the aqueous oxidation of the Si-Si bond of SiH-Si at a corner of a ten-atom cage cut from silicon and capped with H, as on a (111) face (a cluster model of silicon) by HO2⁻, 3 further explicit waters, etchant at 1 mol/L, multistep oxidation / LC-ωPBE-D3(BJ)/SMD//B3LYP-D4 (remark: this method missed its lab check) / G(reactant complex) − G(separated reactants) at 25 °C: 31.3 kJ mol⁻¹ / Gibbs free energy of the first transition state (Si-O bond formation) relative to the separated reactants at 25 °C: 39.6 kJ mol⁻¹ / ΔG of the pre-cleavage intermediate measured from the separated reactants at 25 °C: 29.7 kJ mol⁻¹ / free energy of the second transition state (formation of the Si-O bond with cleavage of the Si-Si and O-O bonds) with respect to the isolated reactants at 25 °C: 71.7 kJ mol⁻¹ / ΔG(separated reactants → product complex) at 25 °C: -444.0 kJ mol⁻¹
aqueous oxidation of the Si-H bond of Si(OSiH3)3-H (a cluster model of silicon's native oxide) by peracetic acid with HF, 3 further explicit waters, etchant at 1 mol/L, its parts already together, multistep oxidation / r²SCAN-D4/SMD//B3LYP-D4 (remark: this method missed its lab check) / G(reactant complex) − G(separated reactants) at 25 °C: 32.4 kJ mol⁻¹ / Gibbs energy of the addition intermediate at 25 °C measured from the isolated reactants: 62.0 kJ mol⁻¹ / Gibbs energy of the second transition state relative to the separated reactants (H-O forms, Si-H breaks, O-O breaks and 2 H transfers, 25 °C): 65.2 kJ/mol / ΔG(separated reactants → product complex) at 25 °C: -427.8 kJ mol⁻¹
the aqueous cleavage of the Si-N bond of Si(NHSiH3)2F-NHSiH3 (a cluster model of silicon nitride) by H2F3⁻, 3 further explicit waters, etchant at 1 mol/L, associative path / PBE0-D3(BJ)/SMD//B3LYP-D4 (remark: this method missed its lab check) / G(reactant complex) − G(separated reactants) at 25 °C: 25.9 kJ mol⁻¹ / Gibbs energy of activation for TS1 measured from the separated reactants (Si-F formation and H transfer, 25 °C): 49.1 kJ mol⁻¹ / ΔG for forming the first intermediate, an adduct, from the separate reactants at 25 °C: 18.3 kJ mol⁻¹ / TS2 free energy vs. free reactants (4 H transfers, 25 °C): 22.7 kJ mol⁻¹ / relative Gibbs energy of the adduct INT2 (25 °C, separated reactants as zero): 3.3 kJ mol⁻¹ / relative Gibbs energy of intermediate 3 (adduct, 25 °C, separated reactants = 0): -1.6 kJ mol⁻¹
reaction of H3PO4 with In(OH)2(H2O)–NH2 (model compound for InN) that cleaves the In–N linkage in aqueous solution, 3 further explicit waters, etchant at 1 mol/L, a path on which the metal first binds the new group / ωB97M-V/SMD//B3LYP-D4 (remark: this method missed its lab check; includes the metal's uptake of water; the metal may hold too few waters) / G(reactant complex) − G(separated reactants) at 25 °C: -37.9 kJ mol⁻¹ / Gibbs free energy of the first transition state (In-O bond formation) relative to the separated reactants at 25 °C: -31.2 kJ mol⁻¹ / Gibbs free energy of the intermediate (bond intact, new non-water ligand on the metal) relative to the separated reactants at 25 °C: -76.9 kJ mol⁻¹ / Gibbs energy of the In–N cleavage transition state (TS2) at 25 °C measured from the reactants at infinite separation: -14.1 kJ mol⁻¹ / ΔG(separated reactants → product complex) at 25 °C: -49.4 kJ mol⁻¹
aqueous oxidation of the Si-Si bond of Si(OSiH3)2(SiH3)-SiH3 (a cluster model of silicon under its native oxide) by HO2⁻, 3 further explicit waters, etchant at 1 mol/L, multistep oxidation / PBE0-D3(BJ)/SMD//B3LYP-D4 (remark: this method missed its lab check) / G(reactant complex) − G(separated reactants) at 25 °C: 24.5 kJ mol⁻¹ / Gibbs energy of the addition intermediate at 25 °C measured from the isolated reactants: -1.6 kJ mol⁻¹ / free energy of the second transition state (formation of the Si-O bond with cleavage of the Si-Si and O-O bonds) with respect to the isolated reactants at 25 °C: 9.1 kJ mol⁻¹ / ΔG(separated reactants → product complex) at 25 °C: -532.4 kJ mol⁻¹
HF-assisted hydrolysis of the Si-Cl bond of Si(SiH3)3-Cl (cluster model of halogen-etched Si) in water, 3 further explicit waters, etchant at 1 mol/L, associative path / r²SCAN-D4/SMD//B3LYP-D4 (remark: this method missed its lab check) / G(reactant complex) − G(separated reactants) at 25 °C: 30.7 kJ mol⁻¹ / Gibbs energy of the addition intermediate at 25 °C measured from the isolated reactants: 32.6 kJ mol⁻¹ / ΔG‡ of the second TS (Si–Cl scission with H transfer, 25 °C) measured from the separated reactants: 32.9 kJ mol⁻¹ / ΔG(separated reactants → product complex) at 25 °C: 10.9 kJ mol⁻¹
cleavage of the Si–N bond by aqueous OH⁻ in the Si(CH3)2(NH2)-NHSiH3 cluster model of SiCN, 3 further explicit waters, etchant at 1 mol/L, associative path / ωB97M-V/SMD//B3LYP-D4 (remark: this method missed its lab check) / G(reactant complex) − G(separated reactants) at 25 °C: 32.7 kJ mol⁻¹ / Gibbs free energy of the first transition state (Si-O bond formation) relative to the separated reactants at 25 °C: 70.9 kJ mol⁻¹ / Gibbs energy of the addition intermediate at 25 °C measured from the isolated reactants: 63.7 kJ mol⁻¹ / ΔG‡ of the second TS (Si–N scission with H transfer, 25 °C) measured from the separated reactants: 85.1 kJ mol⁻¹ / ΔG(separated reactants → product complex) at 25 °C: -13.5 kJ mol⁻¹
Si-O bond cleavage in Si(OH)3-OH by HCl in aqueous solution, 3 further explicit waters, etchant at 1 mol/L, its parts already together, associative path / PBE0-D3(BJ)/SMD//B3LYP-D4 (remark: this method missed its lab check) / G(reactant complex) − G(separated reactants) at 25 °C: 8.8 kJ mol⁻¹ / Gibbs activation energy ΔG‡ of TS1 measured from the separate reactants (2 H transfers with formation of the Si-Cl bond, 25 °C): 58.3 kJ mol⁻¹ / Gibbs energy of the addition intermediate at 25 °C measured from the isolated reactants: 57.4 kJ mol⁻¹ / Gibbs energy of the Si–O cleavage transition state (TS2) at 25 °C measured from the reactants at infinite separation: 78.8 kJ mol⁻¹ / ΔG(separated reactants → product complex) at 25 °C: 38.3 kJ mol⁻¹
Ta–O bond-breaking reaction in the etching of Ta2O5 by aqueous HF2⁻ with NH4⁺, modeled by the TaO(OH)2-OTaO(OH)2 cluster, 3 further explicit waters, etchant at 1 mol/L, its parts already together, a path on which the metal first binds the new group / r²SCAN-D4/SMD//B3LYP-D4 (remark: this method missed its lab check; includes the metal's uptake of water; the metal may hold too few waters; forms with a further bridge, which can be much lower, were left out) / G(reactant complex) − G(separated reactants) at 25 °C: -56.3 kJ mol⁻¹ / Gibbs free energy of the first transition state (Ta-F bond formation) relative to the separated reactants at 25 °C: -47.0 kJ mol⁻¹ / Gibbs free energy at 25 °C of intermediate Int1 (after the metal binds a new ligand other than water, before bond cleavage) referenced to the infinitely separated reactants: -109.2 kJ mol⁻¹ / Gibbs energy of the Ta–F bond-forming transition state (TS2) at 25 °C measured from the reactants at infinite separation: -85.9 kJ mol⁻¹ / G_rel of intermediate 2 after coordination of a new non-water ligand to the metal and before bond cleavage (25 °C, reference: separated reactants): -155.1 kJ mol⁻¹ / G_rel of the 3rd TS (3 H transfers, T = 25 °C, separated reactants as reference): -107.5 kJ mol⁻¹
aqueous-phase rupture of the Sn–O linkage by H3PO4 in a tin-oxo photoresist modeled as the cluster Sn(CH3)(OH)2-OSn(OH)2CH3, 3 further explicit waters, etchant at 1 mol/L, a path on which the metal first binds the new group / ωB97M-V/C-PCM//B3LYP-D4 (remark: this method missed its lab check; includes the metal's uptake of water; the metal may hold too few waters; forms with a further bridge, which can be much lower, were left out) / G(reactant complex) − G(separated reactants) at 25 °C: -14.3 kJ mol⁻¹ / Gibbs free energy at 25 °C of intermediate Int1 (after the metal binds a new ligand other than water, before bond cleavage) referenced to the infinitely separated reactants: -26.6 kJ mol⁻¹ / TS2 free energy vs. free reactants (3 H transfers, 25 °C): -14.9 kJ mol⁻¹ / G_rel of intermediate 2 after coordination of a new non-water ligand to the metal and before bond cleavage (25 °C, reference: separated reactants): -38.0 kJ mol⁻¹ / ΔG(separated reactants → product complex) at 25 °C: -37.9 kJ mol⁻¹
water-induced Ge–Si bond scission in aqueous Ge(OH)2F-SiH3 (a molecular model of SiGe), 3 further explicit waters, in pure water, associative path / ωB97M-V/SMD//B3LYP-D4 (remark: this method missed its lab check) / G(reactant complex) − G(separated reactants) at 25 °C: 16.0 kJ mol⁻¹ / Gibbs activation energy ΔG‡ of TS1 measured from the separate reactants (2 H transfers with formation of the Ge-O bond, 25 °C): 57.6 kJ mol⁻¹ / ΔG for forming the first intermediate, an adduct, from the separate reactants at 25 °C: 55.0 kJ mol⁻¹ / Gibbs free energy of the second intermediate (bond cleaved, new group on the central atom) relative to the separated reactants at 25 °C: 179.0 kJ mol⁻¹ / G_rel of the 3rd TS (2 H transfers, T = 25 °C, separated reactants as reference): 187.0 kJ mol⁻¹ / ΔG(separated reactants → product complex) at 25 °C: 6.8 kJ mol⁻¹
rupture of the silicon–silicon bond in a SiH(SiH3)2-SiH3 cluster representing silicon by two molecules of HF in aqueous medium, 3 further explicit waters, etchant at 1 mol/L, its parts already together, associative path / LC-ωPBE-D3(BJ)/SMD//B3LYP-D4 (remark: this method missed its lab check) / G(reactant complex) − G(separated reactants) at 25 °C: 30.4 kJ mol⁻¹ / Gibbs activation energy ΔG‡ of TS1 measured from the separate reactants (2 H transfers with formation of the Si-F bond, 25 °C): 125.1 kJ mol⁻¹ / Gibbs energy of the addition intermediate at 25 °C measured from the isolated reactants: 109.4 kJ mol⁻¹ / ΔG(separated reactants → TS2) at 25 °C (H transfer with Si–Si bond breaking): 148.6 kJ mol⁻¹ / ΔG(separated reactants → product complex) at 25 °C: -21.3 kJ mol⁻¹
aqueous oxidation of the Si-H bond of Si(BH3⁻)(SiH3)(OH)-H (a cluster model of silicon with boron) by HO2⁻, 3 further explicit waters, etchant at 1 mol/L, multistep oxidation / LC-ωPBE-D3(BJ)/SMD//B3LYP-D4 (remark: this method missed its lab check; continuum solvation is poor at so high a charge) / G(reactant complex) − G(separated reactants) at 25 °C: 19.5 kJ mol⁻¹ / Gibbs free energy of the first transition state (Si-O bond formation) relative to the separated reactants at 25 °C: 46.1 kJ mol⁻¹ / Gibbs energy of the addition intermediate at 25 °C measured from the isolated reactants: 42.9 kJ mol⁻¹ / G(TS2) − G(separated reactants) for H–O bond making, Si–H and O–O bond breaking and H transfer at 25 °C: 116.7 kJ mol⁻¹ / ΔG(separated reactants → product complex) at 25 °C: -422.0 kJ mol⁻¹
the aqueous cleavage of the Si-O bond of Si(SiH3)3-OH (a cluster model of silicon) by HF with H3O⁺, 3 further explicit waters, etchant at 1 mol/L, its parts already together, direct path with no adduct / r²SCAN-D4/SMD//B3LYP-D4 (remark: this method missed its lab check) / G(reactant complex) − G(separated reactants) at 25 °C: 24.5 kJ mol⁻¹ / Gibbs free energy of the transition state (Si–F formation, Si–O cleavage, 3 H transfers) relative to the separated reactants at 25 °C: 51.9 kJ mol⁻¹ / ΔG(separated reactants → product complex) at 25 °C: 10.8 kJ mol⁻¹
splitting of the Si(OH)-Si bond by OH⁻ at a (111)-type corner atom of a water-solvated ten-atom silicon cage with dangling bonds saturated by hydrogen, 3 further explicit waters, etchant at 1 mol/L, direct path with no adduct / ωB97M-V/SMD//B3LYP-D4 (remark: this method missed its lab check) / G(reactant complex) − G(separated reactants) at 25 °C: -18.5 kJ mol⁻¹ / free-energy barrier from the infinitely separated reactants to the first TS at 25 °C (Si–O bond formation, Si–Si bond rupture and H transfer): 62.0 kJ mol⁻¹ / relative free energy of the post-cleavage intermediate carrying a new group on its center (25 °C, sum of isolated reactants set to zero): 1.0 kJ mol⁻¹ / ΔG‡(TS2, H transfer) measured from the separated reactants at 25 °C: 11.8 kJ mol⁻¹ / ΔG(separated reactants → product complex) at 25 °C: -82.8 kJ mol⁻¹
aqueous cleavage of the Si-F bond of Si(OSiH3)3-F (a cluster model of fluorinated SiO2) by OH⁻, 3 further explicit waters, etchant at 1 mol/L, associative path / PBE0-D3(BJ)/SMD//B3LYP-D4 (remark: this method missed its lab check) / G(reactant complex) − G(separated reactants) at 25 °C: 39.1 kJ mol⁻¹ / Gibbs energy of the addition intermediate at 25 °C measured from the isolated reactants: -16.9 kJ mol⁻¹ / Gibbs energy of the Si–F cleavage transition state (TS2) at 25 °C measured from the reactants at infinite separation: -6.3 kJ mol⁻¹ / ΔG(separated reactants → product complex) at 25 °C: -30.1 kJ mol⁻¹